Simulation summary

| formula | space group | functional | result |
|---|---|---|---|
| LiGaHfBr6 | P-31c | r²SCAN+rVV10 | mean Bader atomic volume of lithium 3.8 Å^3; mean Bader atomic volume of gallium 23.3 Å^3; mean Bader atomic volume of hafnium 12.6 Å^3; mean Bader atomic volume of bromine 37.3 Å^3 |
| Ba2Pt4SnAs3 | P-4m2 | r2SCAN meta-GGA | mean Bader atomic volume of barium 23.9 Å^3; mean Bader atomic volume of platinum 23.3 Å^3; mean Bader atomic volume of tin 19.4 Å^3; mean Bader atomic volume of arsenic 19.2 Å^3 |